First-principles data

## ScNb2Se in #129
r²SCAN results
compression modulus: 58 GPa